Calculated properties

C_Si near the SiO$_{2}$/4H-SiC heterointerface, model 3 with both polar faces, site bonded to 3 C + 1 O, 0.8 Å into 4H-SiC from interface 1 on its Si face (0001) against SiO$_{2}$ by hybrid DFT (HSE06) (remark: one site in one model; its rebonding leaves an atom further out short of a bond) => net spin moment (charge state +2) 0.00 μB, length of the C atom's shortest bond, to O (charge state +2) 1.331 Å, intrinsic atomic orbital (IAO) charge of the C atom (charge state +2) 0.41 e